α-cristobalite SiO2(101) surface with 4.9 single silanol groups per nm², surface O atom (bonded to H and Si, and to Ga of the adsorbate; 0.1 Å above the adsorbate-free surface's top heavy atom) beside intact adsorbed GaMe2(OiPr), coverage = 0.61/nm2 | r2SCAN+rVV10 | d(O–H) 0.97 Å | d(O–Si) 1.66 Å | interatomic distance of the O-Ga bond (substrate to adsorbate) 2.14 Å
hydroxylated wurtzite ZnO(0001) (5.6 bridging OH/nm²), surface O atom (bonded to H and Zn, and to C of the adsorbate; donating an H bond to O; 0.6 Å above the adsorbate-free surface's top heavy atom) beside intact adsorbed HCOOH, coverage = 0.92/nm2 | r2SCAN+rVV10 (remark: the slab has an unscreened polarization field; at best metastable, as a reacted form is lower; a bond of the surface opens) | d(O–H) 1.00 Å | d(O–Zn) 2.06 Å | interatomic distance of the O-C bond (substrate to adsorbate) 1.48 Å | H···A contact length of the donated hydrogen bond (A = O) 1.69 Å